Computed values

GaAs0.4375Sb0.5625/AlAs0.375Sb0.625 interface on InP0.9375Sb0.0625(001)
functional: HSE06 + SOC
band offset CBM(AlAs0.375Sb0.625) − CBM(GaAs0.4375Sb0.5625): 0.451 eV
band offset VBM(GaAs0.4375Sb0.5625) − VBM(AlAs0.375Sb0.625): 0.386 eV
calculated band gap Eg of GaAs0.4375Sb0.5625: 0.643 eV
calculated band gap Eg of AlAs0.375Sb0.625: 1.480 eV